Simulation summary

| formula | case | theory | remark | result |
|---|---|---|---|---|
| Si(111) whose top-layer Si atoms each carry one H | etch step (*Si)Ge(OH)3 + H2O(g) → *SiH + Ge(OH)4(g) (H2O breaking the last Ge-Si back bond), simulation cell with a 1.15 nm² cross-section parallel to the surface | r2SCAN+rVV10 | not checked against measurements | energy of adsorption before the reaction step (negative if bound) -0.50 eV; reaction energy ΔE = E(separated products) − E(separated reactants) 0.21 eV; energy change from the separated reactants to the products as adsorbed, desorption not included -0.03 eV; product desorption energy 0.25 eV |
| amorphous SiO2 with 4.1 OH per nm² | etch step (*O)2Si(OH)2 + HF(g) → (*O)2SiF(OH) + H2O(g) (HF replacing OH), at a site where one Si atom starts bonded to O at 1.60, O at 1.63, O at 1.64, O at 1.64 Å, 1.45 nm² cell | r2SCAN+rVV10 | not checked against measurements; one patch of a glass that a learned potential made; one site of one small amorphous model; the surface is metastable, as it has a lower form | energy of adsorption before the reaction step (negative if bound) -0.62 eV; reaction energy ΔE = E(separated products) − E(separated reactants) -0.25 eV; E_rxn at the best site found, isolated reactants to isolated products -0.31 eV; energy change from the separated reactants to the products as adsorbed, desorption not included -0.44 eV; product desorption energy 0.19 eV |